Calculated properties

thermal ALD of MoSi2 on Si-terminated hexagonal MoSi2(10-11) from Mo((CH3)3CN)2(N(CH3)2)2, then SiH3Cl, doses: 10 Pa for 2 s then 100 Pa for 10 s, with 5 s purges
functional: a mean-field microkinetic model on RPBE//rev-vdW-DF2 (worse than guessing on published processes)
remark: this model missed its lab check; growth from the precursor alone may be false; the model has no sink for the precursor's carbon, so any that stays limits growth; some by-products' volatility is assumed; saturation is unsure, as dense layers rebuild the surface; no growth of MoSi2; that may be false, as this functional puts deposition too far uphill
net Mo GPC at 100 °C: 0.00 atoms/nm²
net Si GPC at 100 °C: 0.00 atoms/nm²
net Mo GPC at 200 °C: 0.00 atoms/nm²
net Si GPC at 200 °C: 0.00 atoms/nm²
net Mo GPC at 300 °C: 0.00 atoms/nm²
net Si GPC at 300 °C: 0.00 atoms/nm²